First-principles data

Calculations on (cyclopentadienyl)tris(dimethylamido)hafnium adsorbed on chlorinated monoclinic HfO2(-111), with 2.3 terminal Cl and 6.9 bridging Cl per nm² (1.31 nm² cell, gas at 10 Pa) with transition-state theory on HSE06-D3(BJ)//r²SCAN+rVV10 (remark: not checked against measurements; includes the strain of a crowded layer) yield a log₁₀ of the equilibrium fractional surface coverage of the undissociated molecule at 250 °C, reactions excluded of -7.0.

Calculations on MoOCl4 adsorbed on NiAl(110) (clean surface) (cell footprint 0.92 nm²) with r²SCAN+rVV10 yield a change in the cell's dipole moment on adsorption (positive if its positive end points outward) of -0.44 e Å, a change in work function upon adsorption of 0.86 eV, a zero-point energy correction to the adsorption energy of -0.01 eV and an entropy change on adsorption (harmonic approximation, 250 °C, 1 bar) of -176 J/(mol K).

Calculations on H2 adsorbed on wurtzite CoO(0001) with 5.7 bridging OH per nm² (a model of cobalt's native oxide), carrying the product of Ru(EtCp)2 → C14H17Ru* + H* (by C-H scission, and then H2O leaves to the gas, taking the surface's OH with it) (cell footprint 1.40 nm²) with r²SCAN+rVV10 (remark: the precursor's own reaction is doubtful) yield a closest H···H contact between the adsorbed molecule and the surface of 2.41 Å and a net QTAIM (Bader) charge of the adsorbed species of -0.01 e.

Calculations on bis(ethylcyclopentadienyl)ruthenium adsorbed on a full inhibitor layer of bis(dimethylamino)dimethylsilane (bound by SiMe2(NMe2)2 + H* → SiC4H12N* + C2H7N; 1.9 per nm²), less one molecule per cell, on Ru(0001) surface covered by disordered RuO<sub>2</sub> with 3.8 OH/nm² (Ru native-oxide model) (cell footprint 1.57 nm²) with r²SCAN+rVV10 (remark: not checked against measurements; its electronic state is in doubt; one patch of a glass that a learned potential made) yield a molecular adsorption energy, E(surface + molecule) − E(surface) − E(molecule) of -0.87 eV.

With rev-vdW-DF2//r²SCAN+rVV10, we obtain for the reaction [C2H5O]* + MoCl5 → Cl* + [C2H5O]MoCl4 at a full inhibitor layer of ethanol (bound by EtOH + OH* → C2H5O* + H2O; 4.5 per nm²) on hydroxylated ZrO<sub>2</sub>(-111) in the monoclinic phase, with 4.5 bridging OH/nm² (cell footprint 1.33 nm²) (remark: not checked against measurements; from a constrained structure, not a true saddle; the top may be a constrained point on the way into the layer) a saddle-point energy relative to the isolated reactants of -0.35 eV.

Calculations on the reaction Ru(acac)(CO)2* + H2 → RuH(CO)2* + Hacac on amorphous Si3N4 with 4.3 NH2 and 4.3 NH per nm², carrying the product of N-H* + Ru(acac)2(CO)2 → N-Ru(acac)(CO)2* + Hacac (2.33 nm² surface unit cell, gas-phase pressure of 10 Pa) with transition-state theory on r²SCAN+rVV10 (remark: not checked against measurements; its edge-sharing tetrahedra may be unusually reactive; one patch of a glass that a learned potential made; the precursor's own reaction is doubtful; the slab has a lower form) yield a lg(r<sub>net</sub> / s⁻¹) per site, competing pathways excluded, T = 150 °C of -4.4, a lg(r<sub>net</sub> / s⁻¹) per site, competing pathways excluded, T = 250 °C of -3.1, a lg(r<sub>net</sub> / s⁻¹) per site, competing pathways excluded, T = 350 °C of -2.3 and a lg(r<sub>net</sub> / s⁻¹) per site, competing pathways excluded, T = 450 °C of -1.6.

With transition-state theory on optB88-vdW//r²SCAN+rVV10, we obtain for H2 adsorbed on amorphous WO3 with 4.1 OH per nm² (a model of tungsten's native oxide), carrying the product of O-H* + Ru(cymene)(chd) → O-Ru(chd)(cymene·H)* (1.46 nm² cell, gas at 10 Pa) (remark: not checked against measurements; one patch of a glass that a learned potential made) a log₁₀ of the equilibrium fractional surface coverage of the undissociated molecule at 250 °C, reactions excluded of -6.8.

With transition-state theory on optB88-vdW//r²SCAN+rVV10, we obtain for the reaction Ru(tmm)(CO)3 → Ru(tmm)(CO)2* + CO* (Ru(tmm)(CO)3 = tricarbonyl(trimethylenemethane)ruthenium) at a full inhibitor layer of phenol (bound by phenol → C6H5O* + ½ H2; 5.6 per nm²), less one molecule per cell, on TiN(100) (clean surface) (1.78 nm² surface unit cell, gas-phase pressure of 10 Pa) (remark: not checked against measurements; from a constrained structure, not a true saddle; with estimated vibrations) an Arrhenius activation energy for reaction from the adsorbed state (250 °C) of 4.52 eV, a decadic logarithm of the rate coefficient in s⁻¹ for reaction out of the adsorbed state at 250 °C of -32.3 and a log10 of the reaction probability per surface collision at 250 °C of -42.2.

Calculations on the reaction MoOCl4 → MoOCl3* + Cl* (opening one of the surface's Si-Si bonds) on Si(110), with one H on each top Si atom (1.25 nm² cell) with rev-vdW-DF2//r²SCAN+rVV10 (remark: r2SCAN+rVV10 missed its lab check on barriers; a higher saddle may lie on the way; a spin crossing wasn't calculated; an approximate top, which may be no true saddle; an electron probably moves on adsorption; its electronic state is in doubt) yield a barrier height measured from the adsorbed state of 1.67 eV.

With transition-state theory on optB88-vdW//r²SCAN+rVV10, we obtain for the reaction HfI4 → HfI3* + I* at a full inhibitor layer of butanethiol (bound by BuSH → C4H9S* + ½ H2; 6.1 per nm²), less one molecule per cell, on bare tungsten(110) (1.48 nm² surface unit cell, gas-phase pressure of 10 Pa) (remark: not checked against measurements; from a constrained structure, not a true saddle; the inhibitors move aside, over an unknown barrier; the product can fall back, so it assumes a further step that takes 1 s; the reference layer relaxed to a lower form; the top may be a constrained point on the way into the layer; with estimated vibrations) a lg(r<sub>net</sub> / s⁻¹) per site, competing pathways excluded, T = 150 °C of -23.0, a lg(r<sub>net</sub> / s⁻¹) per site, competing pathways excluded, T = 250 °C of -21.3 and a lg(r<sub>net</sub> / s⁻¹) per site, competing pathways excluded, T = 350 °C of -20.2.

Calculations on tris(dimethylamino)silane adsorbed on a full inhibitor layer of (dimethylamino)trimethylsilane (bound by SiMe3(NMe2) + H* → SiC3H9* + C2H7N; 0.7 per nm²) on methylated amorphous SiO<sub>2</sub> with 2.8 × 10¹⁴ Si-CH<sub>3</sub>/cm² and 1.4 × 10¹⁴ OH/cm² (SiOCH model) (cell footprint 1.45 nm²) with transition-state theory on rev-vdW-DF2//r²SCAN+rVV10 (remark: not checked against measurements; one patch of a glass that a learned potential made; the slab may have a lower form; with estimated vibrations) yield an Arrhenius activation energy E<sub>a</sub>,des for desorption of the intact molecule, T = 250 °C of 0.59 eV, a log10 of the molecular desorption rate constant in s⁻¹ at 150 °C of 11.3 and a log10 of the molecular desorption rate constant in s⁻¹ at 250 °C of 12.7.

With transition-state theory on ωB97M-V//r²SCAN+rVV10, we obtain for the reaction [C6H6N]* + Ru(EtCp)2 → EtCp* + [C6H6N]Ru(EtCp) (Ru(EtCp)2 = bis(ethylcyclopentadienyl)ruthenium) at a full inhibitor layer of aniline (bound by aniline + OH* → C6H6N* + H2O; 3.3 per nm²), less one molecule per cell, on hydroxylated hexagonal La2O3(0001), with 10.0 OH per nm² (1.20 nm² cell, gas at 10 Pa) (remark: not checked against measurements; from a constrained structure, not a true saddle; the constraint may raise the top; the slab has a lower form; the surface has many forms, and lower ones may exist; the true top may be higher; with estimated vibrations) a decadic logarithm of the rate coefficient in s⁻¹ for reaction out of the adsorbed state at 250 °C of -29.4.

With HSE06-D3(BJ)//r²SCAN+rVV10, we obtain for the reaction Ru(tmm)(CO)3 → Ru(tmm)(CO)2* + CO (Ru(tmm)(CO)3 = tricarbonyl(trimethylenemethane)ruthenium) at a full inhibitor layer of bis(dimethylamino)dimethylsilane (bound by SiMe2(NMe2)2 + H* → SiC4H12N* + C2H7N; 2.0 per nm²) on Mo native oxide, modeled as a-MoO<sub>3</sub> with 4.1 OH/nm² (cell footprint 1.46 nm²) (remark: not checked against measurements; one patch of a glass that a learned potential made) an energy change of reaction from isolated reactants to adsorbed products of 1.26 eV and an overall reaction energy, separated reactants to separated products of 1.43 eV.

With transition-state theory on HSE06-D3(BJ)//r²SCAN+rVV10, we obtain for the reaction [C2H5O]* + MoCl5 → Cl* + [C2H5O]MoCl4 at a full inhibitor layer of ethanol (bound by EtOH + OH* → C2H5O* + H2O; 4.7 per nm²), less one molecule per cell, on amorphous Ta2O5 with 4.7 OH per nm² (1.27 nm² cell, gas at 10 Pa) (remark: not checked against measurements; from a constrained structure, not a true saddle; in the adsorbed product the ligand only bridges to the surface; one patch of a glass that a learned potential made; the slab has a lower form; the top may be a constrained point on the way into the layer; with estimated vibrations) a log10 of the reverse rate constant in s⁻¹ at 400 °C of 4.7.

With optB88-vdW//r²SCAN+rVV10, we obtain for the reaction C4H7O2* + H2 → nPrCOOH + H* at a full inhibitor layer of butanoic acid (bound by nPrCOOH + OH* → C4H7O2* + H2O; 4.5 per nm²) on OH-terminated amorphous Al<sub>2</sub>O<sub>3</sub> (7.2 OH nm⁻²) (cell footprint 1.11 nm²) (remark: r2SCAN+rVV10 missed its lab check on layers' densities and losses; a higher saddle may lie on the way; one patch of a glass that a learned potential made; the reference surface relaxed to a lower form; the slab has a lower form) a barrier height measured from the adsorbed state of 2.05 eV and a saddle-point energy relative to the isolated reactants of 1.94 eV.

With transition-state theory on rev-vdW-DF2//r²SCAN+rVV10, we obtain for the reaction Ru(tmm)(CO)3 → C7H5O3Ru* + H* (by C-H scission; Ru(tmm)(CO)3 = tricarbonyl(trimethylenemethane)ruthenium) at a full inhibitor layer of butylsilane (bound by SiH3(nBu) → SiC4H10* + H2; 6.3 per nm²), less one molecule per cell, on bare ruthenium(0001) (1.57 nm² surface unit cell, gas-phase pressure of 10 Pa) (remark: not checked against measurements; from a constrained structure, not a true saddle; the inhibitors move aside, over an unknown barrier; the reference layer relaxed to a lower form; with estimated vibrations) a decadic logarithm of the rate coefficient in s⁻¹ for reaction out of the adsorbed state at 250 °C of -34.6.

Calculations on the reaction N-H* + Ru(EtCp)2 → N-Ru(EtCp)* + EtCpH (Ru(EtCp)2 = bis(ethylcyclopentadienyl)ruthenium) at a full inhibitor layer of (dimethylamino)trimethylsilane (bound by SiMe3(NMe2) + H* → SiC3H9* + C2H7N; 2.5 per nm²), less one molecule per cell, on amorphous Si2N2O with 1.7 NH2, 3.4 OH and 3.4 NH per nm² (1.18 nm² cell, gas at 10 Pa) with transition-state theory on HSE06-D3(BJ)//r²SCAN+rVV10 (remark: not checked against measurements; its edge-sharing tetrahedra may be unusually reactive; one patch of a glass that a learned potential made; the slab has a lower form; with estimated vibrations) yield a decadic logarithm of the rate coefficient in s⁻¹ for reaction out of the adsorbed state at 250 °C of -15.3.

Calculations on the reaction MoCl5 → MoCl4* + Cl* at a full inhibitor layer of (dimethylamino)dimethyl(octyl)silane (bound by SiMe2(nOct)(NMe2) → SiC12H28N* + ½ H2; 2.6 per nm²) on bare molybdenum(110) (cell footprint 1.54 nm²) with optB88-vdW//r²SCAN+rVV10 (remark: not checked against measurements; from a constrained structure, not a true saddle; the adsorbed precursor is ionized, so this holds only at about one per cell) yield a barrier height measured from the adsorbed state of 1.63 eV.

With r²SCAN+rVV10, we obtain for the reaction Si-H* + SiH3Cl → Si-SiH3* + HCl on H/Si<sub>0.5</sub>Ge<sub>0.5</sub>(100)-(2×1) (two H per dimer, one on each atom) (cell footprint 1.22 nm²) (remark: one random arrangement of the alloy) a product Si–Si bond length, for the bond formed in the reaction of 2.33 Å.

With transition-state theory on rev-vdW-DF2//r²SCAN+rVV10, we obtain for RuO4 adsorbed on bare TiC(100) (1.21 nm² cell, gas at 10 Pa) (remark: not checked against measurements; a structure isn't fully relaxed) a log₁₀ of the equilibrium fractional surface coverage of the undissociated molecule at 250 °C, reactions excluded of 0.0.

Calculations on the reaction SiH3(NSi2H6) → SiH3* + NSi2H6* at a full inhibitor layer of aniline (bound by aniline → C6H6N* + ½ H2; 5.4 per nm²), less one molecule per cell, on bare Cu(111) (1.48 nm² cell) with r²SCAN+rVV10 (remark: the inhibitors move aside, over an unknown barrier) yield a transition-state Bader charge of the reacting Si atom of 2.85 e and a transition-state Bader charge of the reacting N atom of -2.19 e.

With transition-state theory on r²SCAN+rVV10, we obtain for (ethylcyclopentadienyl)(pyrrolyl)ruthenium adsorbed on bare cubic TaN(100), distorted (cell footprint 1.54 nm²) (remark: not checked against measurements; a structure isn't fully relaxed; the adsorbed molecule has a nearly broken bond; the ideal slab's distortion is peculiar to this cell) an Arrhenius activation energy E<sub>a</sub>,des for desorption of the intact molecule, T = 250 °C of 3.20 eV, a log10 of the pre-exponential for desorption of the adsorbed molecule without reaction, in s⁻¹, at 250 °C of 18.1, a log10 of the molecular desorption rate constant in s⁻¹ at 150 °C of -20.1, a log10 of the molecular desorption rate constant in s⁻¹ at 250 °C of -12.7, a log10 of the molecular desorption rate constant in s⁻¹ at 350 °C of -7.8 and a log10 of the molecular desorption rate constant in s⁻¹ at 450 °C of -4.3.

With rev-vdW-DF2//r²SCAN+rVV10, we obtain for the reaction [C5H4N]* + Ru(tmm)(CO)3 → [C5H4N]Ru(tmm)(CO)2* + CO (Ru(tmm)(CO)3 = tricarbonyl(trimethylenemethane)ruthenium) at a full inhibitor layer of pyridine (bound by pyridine → C5H4N* + ½ H2; 4.2 per nm²), less one molecule per cell, on bare platinum(111) (cell footprint 1.67 nm²) (remark: not checked against measurements; from a constrained structure, not a true saddle) a saddle-point energy relative to the isolated reactants of 3.38 eV and a barrier height measured from the adsorbed state of 3.84 eV.

Calculations on the reaction Mo(C6H6)* + H2 → Mo(H2)* + C6H6 (with the co-reactant's H-H bond parted) on a-TiO<sub>2</sub> (4.1 OH nm⁻²) with adsorbed Mo(C<sub>6</sub>H<sub>6</sub>) formed from Mo(C<sub>6</sub>H<sub>6</sub>)<sub>2</sub> by release of C<sub>6</sub>H<sub>6</sub> (1.46 nm² surface unit cell, gas-phase pressure of 10 Pa) with transition-state theory on rev-vdW-DF2//r²SCAN+rVV10 (remark: not checked against measurements; a lower path may exist; a spin crossing wasn't calculated; one patch of a glass that a learned potential made; the adsorbed product is no minimum; the precursor's own reaction is doubtful) yield a lg(r<sub>net</sub> / s⁻¹) per site, competing pathways excluded, T = 150 °C of -7.7, a lg(r<sub>net</sub> / s⁻¹) per site, competing pathways excluded, T = 250 °C of -4.8, a lg(r<sub>net</sub> / s⁻¹) per site, competing pathways excluded, T = 350 °C of -3.0 and a lg(r<sub>net</sub> / s⁻¹) per site, competing pathways excluded, T = 450 °C of -2.0.